Calculated properties

When TiCuAl2 in Pmn21 is calculated with DFT (PBEsol), the average volume per atom is 14.5 Å3/atom.
When Hf3TiO8 in C222 is calculated with MACE-MPA-0 (machine-learned potential), the average volume per atom is 13.6 Å3/atom.